First-principles data

- amorphous InGaZnO$_{4}$ generated with a cooling rate of 3 K/ps, O atom (bonded to 1 Ga and 2 Zn; 3.70 Å from the defect) at interstitial H (charge -1; as a hydroxyl; nearest metals Ga at 2.4 Å, Zn at 2.5 Å, Zn at 2.9 Å, Zn at 2.9 Å and Ga at 3.1 Å): DFT-r2SCAN (remark: such values missed their lab check; a learned potential made the glass; metals trap two of the electrons, and in HSE06 such forms are almost never as stable as charge +1) C_Q(¹⁷O) 3.49 MHz, EFG asymmetry parameter η 0.43